Calculated properties

At the rMS-RPBEl level, Cu2BeSiSe2S2 [Amm2, No. 38] (3 + 3 superlattice) (remark: doubtful: it includes the strain energy of another functional's geometry) shows a formation energy of -0.35 eV per atom.